Calculated properties

Formula; Method; Remark; Result
single Cu adatom on Cu(110) with 1.5% in-plane biaxial tension; r2SCAN+rVV10; not checked against measurements; "adatom migration barrier for hopping in the most favorable direction 0.294 eV; Ea for hopping along the second-fastest diffusion direction 1.327 eV; Ea for exchange with a surface atom 0.400 eV"
single molybdenum adatom on Ta(110) whose surface layer is a quarter Sb; r2SCAN+rVV10; "not checked against measurements; the search for paths was incomplete; the adatom is metastable, as it's lower once it enters or rearranges the surface; it may sink or react before it hops; the adatom is partly embedded, or the surface buckles under it; the added element's arrangement is assumed"; "adatom migration barrier for hopping in the most favorable direction 1.228 eV; Ea for exchange with a surface atom 0.650 eV"
single molybdenum adatom on Ru(0001) whose surface layer is a quarter Pd; r2SCAN+rVV10; "not checked against measurements; the added element's arrangement is assumed"; adatom migration barrier for hopping in the most favorable direction 1.589 eV
Ru adatom on Rh(110); r2SCAN+rVV10; "this method missed its lab check on barriers; functionals disagree on its spin; the slab's magnetism may be an artefact"; "adatom migration barrier for hopping in the most favorable direction 0.642 eV; Ea for hopping along the second-fastest diffusion direction 1.672 eV; Ea for exchange with a surface atom 0.763 eV"
a single Au adatom on Pt(111); r2SCAN+rVV10; "this method missed its lab check on barriers; the program warned about an electronic state"; adatom migration barrier for hopping in the most favorable direction 0.215 eV
In/InP(110) (single adatom, bare surface); PBEsol; the same calculation in r2SCAN+rVV10 missed its lab check on barriers; "adatom migration barrier for hopping in the most favorable direction 0.248 eV; Ea for hopping along the second-fastest diffusion direction 0.566 eV"
W monomer on W(100); RPBE; "the same calculation in r2SCAN+rVV10 missed its lab check on barriers; probably depends on the cell's size"; "adatom migration barrier for hopping in the most favorable direction 1.935 eV; Ea for exchange with a surface atom 2.079 eV"
a single Ru adatom on Co(0001) under 3% of biaxial tension; r2SCAN+rVV10; not checked against measurements; adatom migration barrier for hopping in the most favorable direction 0.075 eV
single Ni adatom on NH-covered TiN(111) (θ_NH = 1 ML, occupying the next N layer's sites); rev-vdW-DF2; "the same calculation in r2SCAN+rVV10 missed its lab check on barriers; an idealized termination"; adatom migration barrier for hopping in the most favorable direction 1.209 eV
Ir/TiC(100) (single adatom, bare surface); rev-vdW-DF2; the same calculation in r2SCAN+rVV10 missed its lab check on barriers; adatom migration barrier for hopping in the most favorable direction 0.276 eV
one platinum atom adsorbed on the bare (001) face of β-phase Mo2N; r2SCAN+rVV10; "this method missed its lab check on barriers; the slab's magnetism may be an artefact"; "adatom migration barrier for hopping in the most favorable direction 1.670 eV; Ea for hopping along the second-fastest diffusion direction 1.722 eV"
a single Os adatom on Os(0001); r2SCAN+rVV10; this method missed its lab check on barriers; adatom migration barrier for hopping in the most favorable direction 0.758 eV